Calculated properties

According to DFT-PBEsol, the band of the Si-N stretch of NH2 bonded to Si (mixed with the motion of the slab's own bonds; 2 modes per cell) at the reacting site before the step N-MoF5* + NH3 → N-MoF4(NH2)* + HF (earlier: MoF6 binds at N-H and loses F as HF; one surface proton had also moved) on (0001) surface of β-Si₃N₄ bearing 6.0 NH₂ and 6.0 NH per square nanometer (1.5 nm² cell) has an average bond length for the stretching mode of 1.721 Å.

At the rev-vdW-DF2 level, the band of the antisymmetric C-H stretch of CH3 bonded to N (the higher in wavenumber of 2 such; one mode per cell) at the reacting site after the step O-Hf(C5H5)(NMe2)2* → O-HfH(C5H5)(NMe2)* + MeN=CH2 (earlier: HfCp(NMe2)3 binds at O-H and loses NMe2 as HNMe2) on α-cristobalite SiO2(101) with 4.9 single silanols per nm² (1.6 nm² cell) (remark: the product may have lower forms) shows an average bond length for the stretching mode of 1.099 Å.